DFT results

compound  symmetry  functional  average Bader charge of V [e]  average Bader charge of Si [e]  average Bader charge of N [e]
V4Si2N  Pbam, orthorhombic  r2SCAN  0.93  -0.99  -1.74